{"formula": "amorphous hydrogenated silicon carbonitride (a-SiCN:H) containing 39 at.% hydrogen (Si36N22C28H54 model)", "case": "reaction Si-H + HBr → Si-Br + H2 of one molecule with one Si-H bond, single typical site, bond length 1.5 Å, target Si coordination: 1 H, 1 N, 2 C, leaving H coordination: 1 Si", "xc": "r2SCAN+rVV10", "remark": "the glass is a bond-switching model", "zero-point shift in the energy of the molecular precursor state at the bond (free gas and empty glass as reference) [eV]": 0.04, "ZPE correction to the TS energy (relative to the gas-phase molecule and the empty glass) [eV]": -0.01, "ZPE correction to the reaction energy (relative to the free gas and the empty glass, by-product removed to the gas phase) [eV]": -0.10}
{"formula": "phosphosilicate glass with one P to eight Si (modelled as Si32P4O74)", "case": "reaction P=O + H2O → P(OH)-OH of one molecule with one P=O bond, at one 1.45 Å bond picked for a low transition state, with the attacked P bonded to 4 O, and the double bond's O to 1 P", "xc": "r2SCAN+rVV10", "remark": "the glass is a bond-switching model", "zero-point shift in the energy of the molecular precursor state at the bond (free gas and empty glass as reference) [eV]": 0.11, "ZPE correction to the TS energy (relative to the gas-phase molecule and the empty glass) [eV]": 0.00, "zero-point energy correction to the reaction energy (relative to the free gas and the empty glass) [eV]": 0.13}
{"formula": "non-crystalline Si2N2O", "case": "reaction Si-N + NH3 → Si-NH2 + H-N of one molecule with one Si-N bond, one 1.76 Å Si-N bond singled out for a low TS, attacked Si center bearing 2 O and 2 N, outgoing N attached to 3 Si with its other bonds 116° and 130° from the one that breaks", "xc": "r2SCAN+rVV10", "remark": "a learned potential made the glass", "zero-point shift in the energy of the molecular precursor state at the bond (free gas and empty glass as reference) [eV]": 0.19, "zero-point energy correction to the reaction energy (relative to the free gas and the empty glass) [eV]": 0.13}
{"formula": "amorphous SiO2 with one OH group to six Si (modelled as Si36O75H6)", "case": "reaction Si-OH + HCl → Si-Cl + H2O of one molecule with one Si-OH bond, at one 1.62 Å bond picked as typical, with the attacked Si bonded to 4 O, and the leaving O to 1 H and 1 Si at an angle of 115° to the bond", "xc": "r2SCAN+rVV10", "remark": "the glass is a bond-switching model", "zero-point shift in the energy of the molecular precursor state at the bond (free gas and empty glass as reference) [eV]": 0.07, "ZPE correction to the reaction energy (relative to the free gas and the empty glass, by-product removed to the gas phase) [eV]": 0.04}
{"formula": "borosilicate glass (Si30B8O72 model, Si:B = 15:4)", "case": "reaction B-O + HF → B-F + H-O of one molecule with one B-O bond, one representative 1.36 Å B–O bond in a 145° B–O–Si linkage, with 3 O ligands on the attacked B and 1 B and 1 Si on the leaving O", "xc": "r2SCAN+rVV10", "remark": "the glass is a bond-switching model", "zero-point shift in the energy of the molecular precursor state at the bond (free gas and empty glass as reference) [eV]": 0.08}
{"formula": "non-crystalline HfO2", "case": "reaction Hf-O + H2 → Hf-H + H-O of one molecule with one Hf-O bond, one site chosen for a low-lying TS, d(Hf–O) = 1.92 Å, ∠Hf–O–Hf = 113°, 7 O on the attacked Hf, 2 Hf on the leaving O", "xc": "r2SCAN+rVV10", "remark": "a learned potential made the glass", "zero-point shift in the energy of the molecular precursor state at the bond (free gas and empty glass as reference) [eV]": 0.15}
{"formula": "hydrogenated amorphous silicon carbonitride (SiCN:H) with 21% H (modelled as Si46N32C26H28)", "case": "reaction Si-N + NH3 → Si-NH2 + H-N of one molecule with one Si-N bond, at one 1.79 Å bond picked for a low transition state and for a low product, with the attacked Si bonded to 1 H and 3 N, and the leaving N to 3 Si at angles of 89° and 120° to the bond", "xc": "r2SCAN+rVV10", "remark": "the glass is a bond-switching model; this glass's gap and easiest reactions may be those of defects", "zero-point shift in the energy of the molecular precursor state at the bond (free gas and empty glass as reference) [eV]": 0.12}
{"formula": "Si32C16O48H32 supercell representing OSG (SiCOH) with one CH2 bridge per three oxygen bridges", "case": "reaction Si-O + H2 → Si-H + H-O of one molecule with one Si-O bond, single site chosen for a low-energy product: bond length 1.62 Å, Si under attack with 4 O neighbors, departing O with 2 Si neighbors and a bond angle of 162°", "xc": "r2SCAN+rVV10", "remark": "the glass is a bond-switching model", "zero-point shift in the energy of the molecular precursor state at the bond (free gas and empty glass as reference) [eV]": 0.05, "ZPE correction to the TS energy (relative to the gas-phase molecule and the empty glass) [eV]": 0.11, "zero-point energy correction to the reaction energy (relative to the free gas and the empty glass) [eV]": 0.25}
{"formula": "SiN:H (amorphous, H content 20 at.%, model Si44N62H26)", "case": "reaction Si-N + CH3OH → Si-OCH3 + H-N of one molecule with one Si-N bond, at one 1.79 Å bond picked for a low transition state, with the attacked Si bonded to 1 H and 3 N, and the leaving N to 1 H and 2 Si at angles of 119° and 126° to the bond", "xc": "r2SCAN+rVV10", "remark": "the glass is a bond-switching model; includes a lasting rearrangement of the glass", "zero-point shift in the energy of the molecular precursor state at the bond (free gas and empty glass as reference) [eV]": 0.12, "ZPE correction to the TS energy (relative to the gas-phase molecule and the empty glass) [eV]": 0.02, "zero-point energy correction to the reaction energy (relative to the free gas and the empty glass) [eV]": 0.11}
{"formula": "non-crystalline Hf2Si2O5N2", "case": "reaction Si-N + NH3 → Si-NH2 + H-N of one molecule with one Si-N bond, cleavage of one typical 1.7 Å bond between the attacked Si (bonded to 2 O, 2 N) and N (bonded to 3 Si, at 122° and 123° to the cleaved bond)", "xc": "r2SCAN+rVV10", "remark": "a learned potential made the glass; other bonds change too", "zero-point shift in the energy of the molecular precursor state at the bond (free gas and empty glass as reference) [eV]": 0.11}
{"formula": "fluorosilicate glass (SiOF) with 7% F (modelled as Si36F8O68)", "case": "reaction Si-O + HCl → Si-Cl + H-O of one molecule with one Si-O bond, at one 1.62 Å bond picked as typical, with the attacked Si bonded to 4 O, and the leaving O to 2 Si at an angle of 142° to the bond", "xc": "r2SCAN+rVV10", "remark": "the glass is a bond-switching model", "zero-point shift in the energy of the molecular precursor state at the bond (free gas and empty glass as reference) [eV]": 0.03, "zero-point energy correction to the reaction energy (relative to the free gas and the empty glass) [eV]": 0.12}
{"formula": "non-crystalline HfSiO4", "case": "reaction Si-O + H2O → Si-OH + H-O of one molecule with one Si-O bond, at one 1.65 Å bond of the attacked SiO4 unit, selected for low transition-state energy, the leaving O bound to 1 Si and 2 Hf at 102° and 127° from the bond", "xc": "r2SCAN+rVV10", "remark": "a learned potential made the glass; other bonds change too", "zero-point shift in the energy of the molecular precursor state at the bond (free gas and empty glass as reference) [eV]": 0.13}
{"formula": "non-crystalline LaAlO3", "case": "reaction La-O + NH3 → La-NH2 + H-O of one molecule with one La-O bond, for one 2.79 Å bond chosen for a low-energy transition state, attacked La bonded to 6 O, leaving O bonded to 4 La at 87°, 127° and 130° to that bond", "xc": "r2SCAN+rVV10", "remark": "a learned potential made the glass; other bonds change too", "zero-point shift in the energy of the molecular precursor state at the bond (free gas and empty glass as reference) [eV]": 0.17}
{"formula": "amorphous SiBCN (hydrogen content 8 at.%, cell composition Si28B24N54C8H10)", "case": "reaction Si-C + HF → Si-F + H-C of one molecule with one Si-C bond, one bond picked for low TS energy, r = 1.82 Å, attacked Si coordination: 3 N + 1 C, leaving C coordination: 1 B + 2 Si (106°, 133° to the bond)", "xc": "r2SCAN+rVV10", "remark": "the glass is a bond-switching model; other bonds change too; this glass's gap and easiest reactions may be those of defects; counted from a lower form of the glass", "zero-point shift in the energy of the molecular precursor state at the bond (free gas and empty glass as reference) [eV]": 0.04}
{"formula": "hydrogenated amorphous SiC with 42 atomic percent hydrogen (simulated as Si40C44H60)", "case": "reaction Si-CH3 + H2 → Si-H + CH4 of one molecule with one Si-CH3 bond, at one 1.88 Å bond picked for a low transition state and for a low product, with the attacked Si bonded to 2 C and 2 Si, and the leaving C to 3 H and 1 Si at angles of 108°, 109° and 114° to the bond", "xc": "r2SCAN+rVV10", "remark": "the glass is a bond-switching model", "zero-point shift in the energy of the molecular precursor state at the bond (free gas and empty glass as reference) [eV]": 0.13, "ZPE correction to the reaction energy (relative to the free gas and the empty glass, by-product removed to the gas phase) [eV]": 0.15}
{"formula": "borophosphosilicate glass (Si28B6P4O75, B:P:Si = 3:2:14)", "case": "reaction P=O + NH3 → P(NH2)-OH of one molecule with one P=O bond, at one typical double bond, 1.45 Å long, between O bonded to 1 P in all and the attacked P, whose O ligands lie at 1.45, 1.56, 1.57 and 1.58 Å", "xc": "r2SCAN+rVV10", "remark": "the glass is a bond-switching model", "zero-point shift in the energy of the molecular precursor state at the bond (free gas and empty glass as reference) [eV]": 0.05, "ZPE correction to the TS energy (relative to the gas-phase molecule and the empty glass) [eV]": -0.01, "zero-point energy correction to the reaction energy (relative to the free gas and the empty glass) [eV]": 0.13}
{"formula": "non-crystalline GeO2", "case": "reaction Ge-O + H2 → Ge-H + H-O of one molecule with one Ge-O bond, one representative site, d(Ge–O) = 1.74 Å, ∠Ge–O–Ge = 126°, attacked Ge bound to 4 O, leaving O to 2 Ge", "xc": "r2SCAN+rVV10", "remark": "a learned potential made the glass", "zero-point shift in the energy of the molecular precursor state at the bond (free gas and empty glass as reference) [eV]": 0.07}
{"formula": "Si-rich a-SiN:H with 13 at.% H (Si52N56H16 model)", "case": "reaction Si-N + NH3 → Si-NH2 + H-N of one molecule with one Si-N bond, at one 1.78 Å bond picked as typical, with the attacked Si bonded to 3 N and 1 Si, and the leaving N to 3 Si at angles of 116° and 122° to the bond", "xc": "r2SCAN+rVV10", "remark": "the glass is a bond-switching model", "zero-point shift in the energy of the molecular precursor state at the bond (free gas and empty glass as reference) [eV]": 0.08}
{"formula": "non-crystalline Al2SiO5", "case": "reaction Si-O + HF → Si-F + H-O of one molecule with one Si-O bond, at one 1.58 Å bond of the attacked SiO4 unit, selected for low transition-state energy, the leaving O bridging 1 Si and 1 Al at an angle of 142°", "xc": "r2SCAN+rVV10", "remark": "a learned potential made the glass", "zero-point shift in the energy of the molecular precursor state at the bond (free gas and empty glass as reference) [eV]": 0.07}
{"formula": "amorphous silicon oxycarbide with 9% C and no H (modelled as Si42C10O64)", "case": "reaction Si-C + H2 → Si-H + H-C of one molecule with one Si-C bond, at one 1.98 Å bond picked for a low transition state and for a low product, with the attacked Si bonded to 3 O and 1 C, and the leaving C to 4 Si at angles of 108°, 108° and 120° to the bond", "xc": "r2SCAN+rVV10", "remark": "the glass is a bond-switching model", "zero-point shift in the energy of the molecular precursor state at the bond (free gas and empty glass as reference) [eV]": 0.05, "zero-point energy correction to the reaction energy (relative to the free gas and the empty glass) [eV]": 0.30}
{"formula": "organosilicate glass (SiCOH) with one methyl group to three Si (modelled as Si30C10O55H30)", "case": "reaction Si-CH3 + H2 → Si-H + CH4 of one molecule with one Si-CH3 bond, at one 1.83 Å bond picked for a low transition state, with the attacked Si bonded to 3 O and 1 C, and the leaving C to 3 H and 1 Si at angles of 107°, 112° and 113° to the bond", "xc": "r2SCAN+rVV10", "remark": "the glass is a bond-switching model", "zero-point shift in the energy of the molecular precursor state at the bond (free gas and empty glass as reference) [eV]": 0.02, "ZPE correction to the reaction energy (relative to the free gas and the empty glass, by-product removed to the gas phase) [eV]": 0.18}
{"formula": "organosilicate glass (SiCOH) with two methyl groups to three Si (modelled as Si27C18O45H54)", "case": "reaction Si-O + H2O → Si-OH + H-O of one molecule with one Si-O bond, at one 1.62 Å bond picked as typical, with the attacked Si bonded to 3 O and 1 C, and the leaving O to 2 Si at an angle of 150° to the bond", "xc": "r2SCAN+rVV10", "remark": "the glass is a bond-switching model", "zero-point shift in the energy of the molecular precursor state at the bond (free gas and empty glass as reference) [eV]": 0.09, "zero-point energy correction to the reaction energy (relative to the free gas and the empty glass) [eV]": 0.11}
{"formula": "non-crystalline La2Si2O7", "case": "reaction La-O + H2O → La-OH + H-O of one molecule with one La-O bond, for one 2.75 Å bond chosen for a low-energy transition state, attacked La bonded to 8 O, leaving O bonded to 1 Si and 2 La at 92° and 98° to that bond", "xc": "r2SCAN+rVV10", "remark": "a learned potential made the glass; other bonds change too", "zero-point shift in the energy of the molecular precursor state at the bond (free gas and empty glass as reference) [eV]": 0.12}